First-principles data

Calculations on In5N3P2 [Cm] with r²SCAN+SOC yield a density of states within about 0.4 eV of the Fermi level of 0.075 states/eV per atom.
Calculations on the Fe<sub>Nb</sub> defect in TaNbMo<sub>2</sub>S<sub>8</sub> [Pmm2, no. 25] (1 out of 4) with rVV10 yield a density of states within about 0.4 eV of the Fermi level of 0.271 states/eV per atom.
With PBEsol, we obtain for the neutral B<sub>i</sub> defect in LaAgSb<sub>2</sub> [P4/nmm, no. 129] (32-atom simulation cell) (remark: doubtful) a density of states within about 0.4 eV of the Fermi level of 0.223 states/eV per atom.
Calculations on a neutral Nb vacancy in NbV5Mo2 [I4/mmm] (32-atom cell) with HSE12 yield a density of states within about 0.4 eV of the Fermi level of 0.858 states/eV per atom.
Calculations on the neutral V<sub>Ga</sub> defect (9-fold site) in CaCoGa<sub>6</sub> [P4/mmm, no. 123] (32-atom simulation cell) with r²SCAN yield a density of states within about 0.4 eV of the Fermi level of 0.443 states/eV per atom.
With PBEsol, we obtain for the Pb<sub>Ag</sub> defect in Pt<sub>2</sub>AgB [P2<sub>1</sub>/m, no. 11] (1 out of 8) a density of states within about 0.4 eV of the Fermi level of 0.284 states/eV per atom.
With rev-vdW-DF2, we obtain for the Bi<sub>Sn</sub> defect in HfTaSnSe<sub>6</sub> [P3m1, no. 156] (1 out of 4) a density of states within about 0.4 eV of the Fermi level of 0.347 states/eV per atom.
Calculations on the In<sub>Ti</sub> defect in AlB2-type titanium diboride [P6/mmm, no. 191] (1 out of 8) with r²SCAN yield a density of states within about 0.4 eV of the Fermi level of 0.150 states/eV per atom.
Calculations on the neutral V<sub>Sb</sub> defect in Rh<sub>2</sub>PdSb [I4/mmm, no. 139] (32-atom simulation cell) with HSE06 yield a density of states within about 0.4 eV of the Fermi level of 0.753 states/eV per atom.
Calculations on a neutral Cr vacancy in NbWCrN3 [Cm] (24-atom cell) with PBEsol yield a density of states within about 0.4 eV of the Fermi level of 0.333 states/eV per atom, a spin polarisation near the Fermi level of 28.80 %, a net spin moment of the cell of 2.176 μB and a largest spin moment on one atom of 2.311 μB.
Calculations on Hf<sub>2</sub>V<sub>3</sub>Rh [R-3m, no. 166] with HSE03 yield a density of states within about 0.4 eV of the Fermi level of 0.578 states/eV per atom.
Calculations on the neutral v<sub>C</sub> defect (site 4 of 4) in Ti<sub>5</sub>V<sub>3</sub>C<sub>4</sub> [Cm, no. 8] (36-atom simulation cell) with HSE06 yield a density of states within about 0.4 eV of the Fermi level of 0.514 states/eV per atom.
With LDA (VWN), we obtain for YPb<sub>3</sub> [Pm-3m, no. 221] (remark: doubtful) a density of states within about 0.4 eV of the Fermi level of 0.532 states/eV per atom.
With WC, we obtain for HfTa2NbC4 [Pmm2] a density of states within about 0.4 eV of the Fermi level of 0.314 states/eV per atom.
With vdW-DF, we obtain for W substituting for Ti (4-fold site) in ZrTi2NiSi4 [Pm] (25% W) a density of states within about 0.4 eV of the Fermi level of 0.530 states/eV per atom.
Calculations on the neutral Ga<sub>Al</sub> defect (8-fold site) in Au<sub>3</sub>GaAl<sub>2</sub> [P2<sub>1</sub>/m, no. 11] (24-atom simulation cell) with HSE06 yield a density of states within about 0.4 eV of the Fermi level of 0.229 states/eV per atom.
Calculations on a neutral Au-on-Sn antisite in AuSnBi [F-43m] (24-atom cell) with HSE06 yield a density of states within about 0.4 eV of the Fermi level of 0.412 states/eV per atom.
With OFR2, we obtain for TiNbCo<sub>4</sub>Al<sub>2</sub> [P-4m2, no. 115] a density of states within about 0.4 eV of the Fermi level of 0.826 states/eV per atom.
Calculations on Al substituting for Si in PtSi2 [Pnnm] (1 in 16) with HSE06 yield a density of states within about 0.4 eV of the Fermi level of 0.261 states/eV per atom.
Calculations on aluminum diboride [P6/mmm, no. 191] with vdW-DF2 yield a density of states within about 0.4 eV of the Fermi level of 0.125 states/eV per atom.
With r²SCAN, we obtain for Cd substituting for Ag (14-fold site) in Ca2ScAg3 [P4/mmm] (1 in 12) a density of states within about 0.4 eV of the Fermi level of 0.700 states/eV per atom.
Calculations on the Ga<sub>Ge</sub> defect in Mn<sub>6</sub>Ge<sub>2</sub>P [P-62m, no. 189] (1 out of 6) with r²SCAN yield a density of states within about 0.4 eV of the Fermi level of 0.511 states/eV per atom, a spin polarisation near the Fermi level of -37.48 %, a net spin moment of the cell of 51.17 μB and a largest spin moment on one atom of 3.217 μB.
Calculations on HfTiZr<sub>4</sub>N<sub>2</sub> [C2/m, no. 12] with HSE06 yield a density of states within about 0.4 eV of the Fermi level of 0.392 states/eV per atom.
With PBEsol, we obtain for Hf<sub>3</sub>GeCN [P-3m1, no. 164] a density of states within about 0.4 eV of the Fermi level of 0.299 states/eV per atom.